Within r2SCAN+rVV10, Mg₆(NO₃)(OH)₇F₄ in P2₁, #4 is found to have a magnetic moment of 0.00 μB per atom.